crystal	symmetry	case	method	mean outward NN displacement Δr around the defect [Å]	maximum host-atom displacement [Å]
WMoS4	P-3m1	neutral W vacancy, 48-atom cell	PBE+D3(BJ)	-0.002	0.077